Calculated properties

formula, space group, method, result
Ca2HfO6Ti, "P21/c, #14", r2SCAN + SOC, energy separation of the spin-split valence bands 0.00 meV; valence-band spin-splitting coefficient α 0.00 eV Å; magnitude of the conduction-band spin splitting 0.00 meV; CB spin-splitting coefficient α 0.00 eV Å
GeLi2Rb2S4, "C2/c, #15", r2SCAN + SOC, energy separation of the spin-split valence bands 0.00 meV; valence-band spin-splitting coefficient α 0.00 eV Å; magnitude of the conduction-band spin splitting 0.00 meV; CB spin-splitting coefficient α 0.00 eV Å
C14H26N4O8S, "P1, #1", r2SCAN + SOC, energy separation of the spin-split valence bands 0.00 meV; magnitude of the conduction-band spin splitting 0.00 meV
Cl6Cs2Po, "Fm-3m, #225", r2SCAN + SOC, energy separation of the spin-split valence bands 0.00 meV; valence-band spin-splitting coefficient α 0.00 eV Å; magnitude of the conduction-band spin splitting 0.00 meV; CB spin-splitting coefficient α 0.00 eV Å